Calculated properties

O vacancy decorated with NH near the interface of amorphous SiO₂ on amorphous InGaZnO₄, in the amorphous InGaZnO₄, 6.4 Å away from interface 1 | HISS (remark: one site in one model; a metastable level in HSE06; the same calculation in HSE06 missed its lab check) | transition level above valence band of amorphous InGaZnO4 (+1/0) 1.54 eV
extra O atom at an interstitial site near the amorphous Al₂O₃/amorphous InGaZnO₄ interface, host a-InGaZnO₄, depth from interface 1: 2.3 Å, bonded neighbors: 2 O at q = +2, 2 Ga and 1 Zn at q = -2 | HISS (remark: one site in one model; a metastable level in HSE06; the defect moves or rebonds away from this site; the same calculation in HSE06 missed its lab check) | transition level above valence band of amorphous InGaZnO4 (+1/0) 1.26 eV